When γ-CuBr in F-43m is calculated with r²SCAN+rVV10, the magnetization M is 0.0 Bohr magnetons per atom.

We ran r2SCAN on LaMoO5 in P21/c, No. 14 and found that its magnetization M is 0.0 Bohr magnetons per atom.

When Sc2AgZn16 in R3m is calculated with r2SCAN, the magnetization M is 0.0 Bohr magnetons per atom.

We ran r²SCANh on InAl31Ge16S16 in P2, No. 3 and found that its magnetization M is 0.0 Bohr magnetons per atom.

We ran revTPSS on NiGe2 in Cmce, No. 64 and found that its magnetization M is 0.0 Bohr magnetons per atom.

When K3Na8Fe(NO3)2(SO4)6·6H2O in R-3, No. 148 is calculated with r²SCAN+U+rVV10 (remark: the magnetic order is undecided), the magnetization M is 0.1 Bohr magnetons per atom.

We ran r2SCAN on ordered Ta0.5Nb0.5O2 in I41/a, No. 88 and found that its magnetization M is 0.0 Bohr magnetons per atom.

We ran r²SCAN+rVV10 on BaCdAs2O7 in P-1, No. 2 and found that its magnetization M is 0.0 Bohr magnetons per atom.

We ran r2SCAN on La2Si3 in P-1, No. 2 and found that its magnetization M is 0.0 Bohr magnetons per atom.

When MgTaN2 in R-3m, No. 166 is calculated with r2SCAN, the magnetization M is 0.0 Bohr magnetons per atom.

When Zr2ZnGa3 in Cm, No. 8 is calculated with r2SCAN, the magnetization M is 0.0 Bohr magnetons per atom.

When Ti16GaSi31 in C2, No. 5 is calculated with PBEsol, the magnetization M is 0.0 Bohr magnetons per atom.

We ran r2SCAN on 4H-BaMnO3 and found that its magnetization M is 0.0 Bohr magnetons per atom.

We ran HSE06 on YInO3 in Pnma and found that its magnetization M is 0.0 Bohr magnetons per atom.

We ran LDA on Sc6N5 in C2/m, No. 12 and found that its magnetization M is 0.0 Bohr magnetons per atom.

We ran HSE06 on BeCdGe2P4 in I-42m and found that its magnetization M is 0.0 Bohr magnetons per atom.